Compound  Symmetry  System  Functional  Remark  Result
the reaction MoO2Cl2* → MoOCl2* + O* on Mo(321) precovered with 16.2 B per nm²  -  1.11 nm² cell  harmonic transition-state theory on RPBE//rev-vdW-DF2  the search may have missed a lower arrangement of the layer; may be too fast, as any rise to the separated fragments isn't counted  log10 of the reaction probability per gas-surface collision at 300 °C -1.6
amorphous In-Zn-O with In:Zn = 2:1  -  O atom (bonded to 3 In and 1 Zn; 3.02 Å from the defect) at an O vacancy with one H 3.7 Å away (charge -1; as H on metal; the missing O was bonded to 1 In and 2 Zn; the metals nearest to the vacant site are Zn at 1.7 Å, In at 1.8 Å, Zn at 1.8 Å, Zn at 3.0 Å and In at 3.4 Å)  LAK on r2SCAN geometries  such values missed their lab check; a learned potential made the glass; it may ionize in a larger cell; metals trap two of the electrons, and in HSE06 such forms are almost never as stable as charge +1  electric quadrupole coupling constant C_Q of the O-17 nucleus 2.23 MHz
4H-SiC  P6<sub>3</sub>mc  Mg dopant on a Si site paired with a vanadium dopant on a Si site, 4H polytype, charge -2, spin 1/2, on the quasi-cubic site of Si and the quasi-cubic site of Si, about C1 symmetry, nucleus: Si with 4 C at 1.86 to 1.89 Å, 3.07 Å from the atom with the most spin, mean of 2 alike  HSE06  the isotropic part lacks core polarization  isotropic HFCC of ²⁹Si -31.7 MHz; ²⁹Si anisotropic HFCC A<sub>aniso</sub> (A∥ = A<sub>iso</sub> + 2A_aniso) -1.62 MHz
amorphous In-Zn-O with In:Zn = 5:1  -  In atom (bonded to 6 O; to 7 O without the defect; 3.68 Å from the defect) at an O vacancy (charge +2; the missing O was bonded to 1 In and 2 Zn; nearest metals In at 2.2 Å, Zn at 2.3 Å, Zn at 2.5 Å, In at 3.2 Å and In at 3.7 Å)  r²SCAN  not checked against measurements; a learned potential made the glass; without the cell's charged background, about 0.2 eV higher per unit of positive charge; with the core hole its sign may differ  ΔE<sub>B</sub>(In 1s, initial state) with respect to the pristine-film In average 0.20 eV; initial-state In 1s core-level binding energy shift relative to the same atom in the defect-free structure -0.04 eV
monoclinic ZrO2  P21/c  Hf on Zr's site next to N on O's site, charge +2, spin 1/2, on the O site with 3 Zr at a mean 2.09 Å, about C1 symmetry, nucleus: Zr with 7 O at 2.03 to 2.29 Å, 3.12 Å from the atom with the most spin  DD-PBE0 on HSE06 geometries  the isotropic part lacks core polarization  anisotropic component (A∥ − A<sub>iso</sub>)/2 of the ⁹¹Zr hyperfine tensor -3.03 MHz
α-cristobalite SiO<sub>2</sub>(101) with a single-silanol density of 4.9 nm⁻²  -  band of the C-C stretch of CH bonded to two C and Ru (mixed with the bend of CH bonded to two C and Ru; the higher in wavenumber of 2 such; 2 modes per cell) at the reacting site before the step O-Ru(C5H5)* + H2O → O-Ru(OH)* + CpH (earlier: RuCp2 binds at O-H and loses Cp as CpH), 1.6 nm² cell  r2SCAN+rVV10  such values missed their lab check in r2SCAN+rVV10  intensity-weighted ⟨ν̃_harm⟩ 1370 cm^-1; harmonic frequency of the deuterated isotopologue (D replacing H) 1343 cm^-1
Si vacancy near the SiO<sub>2</sub> interface with fully relaxed (001)-oriented Si<sub>0.5</sub>Ge<sub>0.5</sub>  -  0.8 Å into the Si0.5Ge0.5 from interface 2, at a site bonded to 1 Ge + 2 O + 1 Si, Fermi level at the VBM of Si0.5Ge0.5, against Si  r²SCAN  one site in one model; includes a wider rearrangement of the stack; not checked against measurements  formation energy of the +2 charge state 3.38 eV; formation energy of the +1 charge state 2.98 eV
amorphous In-Ga-Zn oxide (In:Ga:Zn = 2:3:1)  -  O atom (bonded to 1 In, 1 Ga and 2 Zn; 3.05 Å from the defect) at interstitial H (charge -1; as H on metal; nearest metals Ga at 1.6 Å, In at 1.9 Å, Ga at 2.9 Å, In at 3.3 Å and Ga at 3.4 Å)  HSE06 on r2SCAN geometries  such values missed their lab check; a learned potential made the glass; usually not the lowest form at this charge; includes a lasting rearrangement of the glass  electric quadrupole coupling constant C_Q of the O-17 nucleus -2.63 MHz
hydroxylated (0001) surface of hexagonal La<sub>2</sub>O<sub>3</sub> with 10.0 OH groups per nm²  -  Cl atom (in Cl4Ta; bonded to Ta; one of 4 alike) of the adsorbed product of the step O-H* + TaCl5 → O-TaCl4* + HCl, coverage 0.83 per nm²  PBEsol ΔSCF on r2SCAN+rVV10 geometries  not checked against measurements; one of several forms of this termination; the surface is metastable, as it has a lower form; the product may have lower forms; a little less sure, as it converged slowly  Cl 2p3/2 BE shift from the 5-atom average of Cl bonded to Ta in gas-phase TaCl<sub>5</sub> -2.29 eV
bare Au(111)  -  ordered monolayer of the sulfonic acid C12H26O3S (R-SO3H → RSO3* + ½ H2, R = dodecyl)  optB88-vdW on rev-vdW-DF2 geometries  not checked against measurements; without the herringbone reconstruction; a small difference, which magnifies errors  grafting energy per additional molecule between grafting densities of 3.43 and 3.92 nm⁻² (negative = favourable) -1.5 eV; grafting energy per additional molecule between grafting densities of 3.92 and 4.58 nm⁻² (negative = favourable) -2.3 eV
reaction Ni(CH2CHCH2)(Cp)* → Ni(Cp)* + CH2CHCH2* on Ni-terminated δ-Ni2Si(100) (axes b < a < c) precovered with 13.4 Si per nm²  -  1.05 nm² cell  harmonic transition-state theory on r2SCAN+rVV10//rev-vdW-DF2  the same calculation in rev-vdW-DF2 missed its lab check on clean surfaces' barriers; the surface itself rearranges; may be too fast, as any rise to the separated fragments isn't counted  log10 k<sub>fwd</sub> (s⁻¹) at 200 °C 13.0; log10 k<sub>fwd</sub> (s⁻¹) at 300 °C 13.1; log10 k<sub>fwd</sub> (s⁻¹) at 400 °C 13.1; log10 of the reaction probability per gas-surface collision at 300 °C 0.0
the gas-phase protolysis Ti(OH)2Cl2 + H2O → Ti(OH)3Cl + HCl  -  -  PBE0-D3(BJ)//ωB97X-D3(BJ)  the same calculation in ωB97M-V missed its lab check on activation energies; the saddle lies below the separated products  enthalpy barrier at 298 K with respect to the free reactants on the singlet potential energy surface 20.6 kJ/mol